Formula, Case, Theory, Remark, Quadrupole coupling eQVzz/h of ²⁵Mg [MHz], Net spin on the atom (in its Voronoi cell) [electrons]
MgO, "N(O)-H(i) associate, charge -1, spin 1/2, about Cs symmetry, nucleus: Mg with 1 H at 1.88 Å and 6 O at 2.08 to 2.19 Å, 1.88 Å from the atom with the most spin, mean of 2 alike", r2SCAN on HSE06 geometries, this charge is never the stable one, -1.81, -0.001